DFT results

DFT-HSE06 run on H interstitial near the interface of SiO₂ on the (0001) and (000-1) faces of 4H-SiC, model 3, 2.3 Å into the 4H-SiC from interface 2, the C face, (000-1), of 4H-SiC against SiO2, bonded to 1 C at charge +1, bonded to 3 Si at charge -1 (remark: one site in one model; its depth differs with its charge; this method missed its lab check) finished: trap energy E_T − E_V for the +1/-1 transition, with E_V of 4H-SiC = 2.11 eV, E_CBM − ε(+1/-1) in 4H-SiC = 1.03 eV, ε(+1/-1) − E_VBM, a-SiO₂ = 4.78 eV, thermodynamic transition level (+1/-1), energy below the conduction band minimum of amorphous SiO₂ = 2.70 eV